Cu monomer on Mo(110) with a quarter of the first-layer atoms replaced by Mg by r2SCAN+rVV10 (remark: this method missed its lab check on metal adatoms; the added element's arrangement is assumed) → adsorption energy from the free atom (negative if bound) -3.898 eV